| crystal | symmetry | theory | remark | formation energy [eV per atom] |
|---|---|---|---|---|
| HgMg3Se2Te2 | Amm2, orthorhombic | r2SCAN | - | -0.98 |
| Ca4ClF7 | Pm | r2SCAN | - | -3.95 |
| BaV2P2 | I4/mmm | r²SCAN+SOC | - | -0.99 |
| Au2Ga2Sn | P-3m1 | r2SCAN | - | -0.13 |
| PbS3TeZn3 | Pm, monoclinic | BEEF-vdW | - | -0.59 |
| HgIn2Se2Te2 | P2, monoclinic | HSE06 | - | -0.49 |
| Si2TiV2Zr | P4mm, tetragonal | PET-MAD-S 1.6 (machine-learned potential) | - | -0.75 |
| C2GeNb4Sb | P-6m2, hexagonal | r2SCAN | - | -0.56 |
| Al3Co4Sn | P4/mmm, tetragonal | MACE-MPA-0 (machine-learned potential) | - | -0.39 |
| Cr3Hf2Mn | R-3m, rhombohedral | r2SCAN | doubtful: the reference from which the result counts may be unsound | 0.06 |
| AgBaInMg2 | I4mm, tetragonal | vdW-DF | - | -0.33 |
| Ga4NAs2P | P3m1 | r2SCAN | - | -0.27 |
| Ca2NbO4 | I4/mmm | MACE-MPA-0 (machine-learned potential) | - | -2.87 |
| Al4As3Ga2N3 | Pmm2, orthorhombic | revTPSS | doubtful: it includes the strain energy of another functional's geometry | -0.52 |
| HfSnPt2Se8 | P2/m | MACE-MPA-0+D3(BJ) (machine-learned potential) | - | -0.58 |
| PtPdAgIn | Pmmm | rMS-RPBEl | - | -0.35 |